DFT results

At the BEEF-vdW on rev-vdW-DF2 geometries level, an ordered monolayer of the carboxylic acid C5H10O2 (R-COOH → RCOO* + ½ H2, R = butyl) on clean copper (111) surface (surface density 3.64 molecules per nm², 1 in each cell) (remark: this kind of calculation missed its lab check; such changes were mostly too negative) shows a coating-induced work function change of -0.77 eV. At the r2SCAN+rVV10 on rev-vdW-DF2 geometries level, an ordered monolayer of the thiol C6H5F9S (R-SH → RS* + H*, R = 1H,1H,2H,2H-perfluorohexyl, H* on a surface anion) on clean Cu2O(111) surface (surface density 3.23 molecules per nm², 1 in each cell) (remark: this kind of calculation missed its lab check; such changes were mostly too negative; a non-stoichiometric surface may be more stable; includes a rearrangement of the surface) shows a ΔWF upon coating (vacuum-level offset, band bending not included) of -0.62 eV. According to r2SCAN+rVV10 on rev-vdW-DF2 geometries, an ordered monolayer of the carboxylic acid C5H10O2 (R-COOH → RCOO* + ½ H2, R = butyl) on bare Ta(110) (3.72 molecules per nm², 2 per cell) (remark: this kind of calculation missed its lab check; such changes were mostly too negative; a carboxylate has bent over, and binds through its carbon too) has a coating-induced work function change of -1.88 eV. According to optB88-vdW on rev-vdW-DF2 geometries, an ordered monolayer of the sulfonic acid C4H10O3S (R-SO3H → RSO3* + H*, R = butyl, H* on a surface anion) on unmodified HfO2(001) in the monoclinic phase (surface density 2.53 molecules per nm², 2 in each cell) (remark: this kind of calculation missed its lab check; such changes were mostly too negative; includes a rearrangement of the surface) has a ΔWF upon coating (vacuum-level offset, band bending not included) of -1.44 eV. At the optB88-vdW on rev-vdW-DF2 geometries level, an ordered monolayer of the silanetriol C4H12O3Si (O-H* + R-Si(OH)3 → O-Si(OH)2R* + H2O, R = butyl) on β-Si3N4(0001) substrate with 6.0 OH sites/nm² and 6.0 NH sites/nm² (surface density 4 molecules per nm², 2 in each cell) (remark: this kind of calculation missed its lab check; such changes were mostly too negative; the silanes aren't cross-linked) shows a ΔWF upon coating (vacuum-level offset, band bending not included) of -1.65 eV. At the BEEF-vdW on rev-vdW-DF2 geometries level, an ordered monolayer of the thiol C4H10S (R-SH → RS* + ½ H2, R = butyl) on clean molybdenum (110) surface (surface density 4.09 molecules per nm², 2 in each cell) (remark: this kind of calculation missed its lab check; such changes were mostly too negative) shows a coating-induced work function change of -1.78 eV. At the r2SCAN+rVV10 on rev-vdW-DF2 geometries level, an ordered monolayer of the thiol C6H6S (R-SH → RS* + ½ H2, R = phenyl) on clean silver (111) surface (surface density 3.47 molecules per nm², 1 in each cell) (remark: this kind of calculation missed its lab check; without the metal adatoms that real thiolates bind; such changes were mostly too negative) shows a coating-induced work function change of -0.29 eV. At the optB88-vdW on rev-vdW-DF2 geometries level, an ordered monolayer of the alkyne C6H10 (R-C≡CH → RCC* + ½ H2, R = butyl) on clean ruthenium (0001) surface (surface density 4.54 molecules per nm², 2 in each cell) (remark: this kind of calculation missed its lab check; such changes were mostly too negative; noisy by about 0.05 eV) shows a coating-induced work function change of -1.34 eV. At the BEEF-vdW on rev-vdW-DF2 geometries level, an ordered monolayer of the phosphonic acid C12H27O3P (R-PO(OH)2 → RPO3H* + H*, R = dodecyl, H* on a surface anion) on unmodified ZrO2(-111) in the monoclinic phase (surface density 4.51 molecules per nm², 2 in each cell) (remark: this kind of calculation missed its lab check; such changes were mostly too negative; a proton has passed between the heads, so the equation gives their average form) shows a ΔWF upon coating (vacuum-level offset, band bending not included) of -0.95 eV. At the rev-vdW-DF2 level, an ordered monolayer of the thiol C12H10S (R-SH → RS* + ½ H2, R = biphenyl-4-yl) on clean TiN(100) surface (surface density 4.48 molecules per nm², 2 in each cell) (remark: this kind of calculation missed its lab check; such changes were mostly too negative) shows a coating-induced work function change of 0.64 eV. According to BEEF-vdW on rev-vdW-DF2 geometries, an ordered monolayer of the sulfonic acid C6H6O3S (R-SO3H → RSO3* + H*, R = phenyl, H* on a surface anion) on unmodified WO3(001) in the monoclinic phase (surface density 1.84 molecules per nm², 1 in each cell) (remark: this kind of calculation missed its lab check; such changes were mostly too negative; protons moved, so the layer isn't quite the equation's product) has a ΔWF upon coating (vacuum-level offset, band bending not included) of -1.44 eV. According to BEEF-vdW on rev-vdW-DF2 geometries, an ordered monolayer of the thiol C18H38S (R-SH → RS* + H*, R = octadecyl, H* on a surface anion) on bare rutile TiO2(110) (surface density 2.61 molecules per nm², 1 in each cell) (remark: this kind of calculation missed its lab check; sensitive to the slab's thickness; such changes were mostly too negative) has a ΔWF upon coating (vacuum-level offset, band bending not included) of -0.66 eV. At the rev-vdW-DF2 level, an ordered monolayer of the phosphonic acid C12H11O3P (R-PO(OH)2 → RPO3H* + H*, R = biphenyl-4-yl, H* on a surface anion) on adsorbate-free α-Al2O3(0001) (surface density 5.11 molecules per nm², 2 in each cell) (remark: this kind of calculation missed its lab check; such changes were mostly too negative; protons moved, so the layer isn't quite the equation's product; includes a rearrangement of the surface) shows a ΔWF upon coating (vacuum-level offset, band bending not included) of -0.26 eV. According to BEEF-vdW on rev-vdW-DF2 geometries, an ordered monolayer of the thiol C12H26S (R-SH → RS* + ½ H2, R = dodecyl) on clean rhodium (111) surface (surface density 5.36 molecules per nm², 1 in each cell) (remark: this kind of calculation missed its lab check; such changes were mostly too negative) has a coating-induced work function change of -1.81 eV. At the BEEF-vdW on rev-vdW-DF2 geometries level, an ordered monolayer of the alkyne C20H38 (R-C≡CH → RCC* + ½ H2, R = octadecyl) on clean tungsten (110) surface (surface density 4.72 molecules per nm², 1 in each cell) (remark: this kind of calculation missed its lab check; such changes were mostly too negative) shows a coating-induced work function change of -1.04 eV. According to BEEF-vdW on rev-vdW-DF2 geometries, an ordered monolayer of the alkene C14H28 (Si-H* + R-CH=CH2 → Si-CH2CH2R*, R = dodecyl) on Si(111), with one H on each top Si atom (5.21 molecules per nm², 2 per cell) (remark: this kind of calculation missed its lab check; such changes were mostly too negative) has a ΔWF upon coating (vacuum-level offset, band bending not included) of -0.93 eV. According to optB88-vdW on rev-vdW-DF2 geometries, an ordered monolayer of the thiol C2H6S (R-SH → RS* + ½ H2, R = ethyl) on clean cobalt (0001) surface (surface density 5.44 molecules per nm², 2 in each cell) (remark: this kind of calculation missed its lab check; such changes were mostly too negative; noisy by about 0.05 eV) has a coating-induced work function change of -1.72 eV. According to r2SCAN+rVV10 on rev-vdW-DF2 geometries, an ordered monolayer of the phosphonic acid C12H27O3P (R-PO(OH)2 → RPO3H* + ½ H2, R = dodecyl) on clean iridium (111) surface (surface density 4.49 molecules per nm², 2 in each cell) (remark: this kind of calculation missed its lab check; such changes were mostly too negative) has a coating-induced work function change of -2.65 eV. At the rev-vdW-DF2 level, an ordered monolayer of the phosphonic acid C6H7O3P (R-PO(OH)2 → RPO3H* + ½ H2, R = phenyl) on bare Au(111) (4.58 molecules per nm², 2 per cell) (remark: this kind of calculation missed its lab check; such changes were mostly too negative; without the herringbone reconstruction) shows a coating-induced work function change of -1.28 eV. At the optB88-vdW on rev-vdW-DF2 geometries level, an ordered monolayer of the alkene C10H20 (Ge-H* + R-CH=CH2 → Ge-CH2CH2R*, R = octyl) on H-passivated Ge(100)-2×1 surface with H–Ge–Ge–H dimers (surface density 3.13 molecules per nm², 1 in each cell) (remark: this kind of calculation missed its lab check; such changes were mostly too negative) shows a ΔWF upon coating (vacuum-level offset, band bending not included) of -0.68 eV.